1. Ti₃Cu₄Si₂ (space group No. 189): HSE06 density of states within about 0.4 eV of the Fermi level 0.336 states/eV per atom
2. Sc₃AsTe (space group No. 11): HSE06 (remark: doubtful: it includes the strain energy of another functional's geometry) formation energy -1.17 eV/atom
3. Mg₂InCr₃S₈ (space group No. 166), Cl incorporated on the S sublattice (ClS) (next to 3 Cr and 1 Mg), 1 in every 16 substituted: r2SCAN (remark: not the ground state) net spin moment of the cell 19 μB, largest spin moment on one atom 3.153 μB
4. NbV₅MoMn (space group No. 38): BEEF-vdW (remark: doubtful: it includes the strain energy of another functional's geometry) energy of mixing from Nb6MoMn and V6MoMn in the Cmmm structure 29.98 meV/atom